Crystal, Space group, System, Theory, Remark, E_form [eV]
Li5AlS4, P21/m, "neutral Al interstitial, 40-atom cell, from the pure elements", HSE06 hybrid DFT, doubtful: it includes the strain energy of another functional's geometry, 4.71
ordered GaP0.75Sb0.25, "P3m1, No. 156", "neutral P interstitial, 32-atom cell, from the pure elements", BLYP, doubtful: it includes the strain energy of another functional's geometry, 3.20
IrRu5Nb4, "P-1, No. 2", "neutral Ir on the Nb site (12-fold site), 30-atom cell, from the pure elements", r2SCAN meta-GGA, -, 0.80
MoNb2Si2, "P4/mbm, No. 127", "neutral C interstitial, 30-atom cell, from the pure elements", DFT (PBEsol), -, 0.51
ZnPd2Sr, "C2/m, No. 12", "neutral Pd vacancy, 36-atom cell, from the pure elements", BEEF-vdW, doubtful: it includes the strain energy of another functional's geometry, 1.69
Bi5SbTe9, P3m1, "neutral Te vacancy (site 5 of 9), 45-atom cell, from the pure elements", rVV10, -, 1.81
Al3Ag4, "P1, No. 1", "neutral Ag vacancy (site 3 of 4), 28-atom cell, Al-rich", r2SCAN meta-GGA, -, 0.59
Ga6InAs3Sb4, "Imm2, No. 44", "neutral Sb vacancy (site 4 of 4), 28-atom cell, from the pure elements", HSE06 hybrid DFT, doubtful: it includes the strain energy of another functional's geometry, 3.17
NiPt4V3, "Pmmm, No. 47", "neutral Pt vacancy (next to 4 Ni, 4 Pt and 4 V), 32-atom cell, from the pure elements", OFR2, doubtful: it includes the strain energy of another functional's geometry, 2.72
Ca2Cu3ZnGa4, P-4m2, "neutral Ga-on-Cu antisite (4-fold site), 30-atom cell, from the pure elements", r2SCAN+D3(BJ), doubtful: it includes the strain energy of another functional's geometry, -0.59
Pd4Mo, "R-3m, No. 166", "neutral Mo vacancy, 35-atom cell, Pd-rich", PET-OMat-S (machine-learned potential), -, 1.30
Ru4Rh3, P63/m, "neutral Rh vacancy, 28-atom cell, Ru-rich", HSE06 hybrid DFT, doubtful: it includes the strain energy of another functional's geometry, 2.37
TcCa2LiH6, "Fm-3m, No. 225", "neutral O interstitial, 40-atom cell, from the pure elements", DFT (PBEsol), -, -3.31
NbHf2C3, "P-3m1, No. 164", "neutral C vacancy (next to 3 Hf and 3 Nb), 24-atom cell, from the pure elements", HSE06 hybrid DFT, doubtful: it includes the strain energy of another functional's geometry, 1.16
K3BP2, "C2/c, No. 15", "neutral P vacancy, 24-atom cell, from the pure elements", r2SCAN meta-GGA, -, 3.79
SnBr2, "P6_3/m, No. 176", "neutral Sn on the Br site (2-fold site), 36-atom cell, Sn-rich", DFT-LDA, doubtful: it includes the strain energy of another functional's geometry, 1.85